{"compound": "CaVAs2O8", "space_group": "C2/m", "system": "(100) surface, 12.0 Å film", "method": "r2SCAN meta-GGA", "theoretical band-gap energy [eV]": 0.00}
{"compound": "TaFe2Sn", "space_group": "Fm-3m, cubic", "system": "Ga dopant on a Sn site (Ga(Sn)), substitution level 1/8", "method": "r2SCAN+rVV10", "remark": "not the ground state", "electronic DOS in a window of about ±0.4 eV centered on the Fermi energy [states/eV per atom]": 0.917, "spin polarisation near the Fermi level [%]": -57.61, "net spin magnetisation per cell [Bohr magnetons]": 26.14, "largest local magnetic moment (spin contribution) [Bohr magnetons]": 2.196}
{"compound": "MgCd2Cl6", "system": "neutral Cl vacancy (next to 3 Cd) in a sheet, 27-atom cell", "method": "r2SCAN+D4", "net spin magnetisation per cell [Bohr magnetons]": 1, "largest local magnetic moment (spin contribution) [Bohr magnetons]": 0.124}
{"compound": "SrPbSe2", "space_group": "R-3m, rhombohedral", "system": "(11-20) surface, 4.4 Å thick", "method": "r2SCAN meta-GGA", "ionisation energy [eV]": 4.85}